Simulation summary

slab model of the orthorhombic Pca21 Hf₀.₅Zr₀.₅O₂ (010) surface (free-standing, 2 cation layers), polarization along c, alternating Hf and Zr planes, 2 O per 27 Å² cell on each surface replaced by 2 F each
functional: one-shot HSE06 on r2SCAN+rVV10 orbitals and geometries
remark: not checked against measurements; it may have no barrier to the lower form; rough, as the bare film leaves this phase; only metastable
reaction energy relative to the bare film per O replaced by 2 F, consuming HF and releasing H₂O (negative if favorable): -2.048 eV

a free-standing (001) film of 6 cation layers cut from polar orthorhombic (Pca21) HfO2, polar axis c, with 1 × (OH⁻ added on the positive face and H⁺ added on the negative face) per 26 Å² cell
functional: LDA on r2SCAN+rVV10 geometries
remark: not checked against measurements; rough, as the bare film leaves this phase
formation energy per pair of surface charges from the clean film and H₂O (negative when energetically favoured): -1.454 eV

a free-standing (111) film of 2 cation layers cut from polar orthorhombic (Pca21) ZrO2, polar axis c, with 4 H2O taken up on each face per 46 Å² cell
functional: PBEsol on r2SCAN+rVV10 geometries
remark: the same calculation in r2SCAN+rVV10 missed its lab check; includes the effect of the field from its faces' net charge
mean H₂O uptake energy per molecule, relative to the adsorbate-free film (negative if downhill): -1.091 eV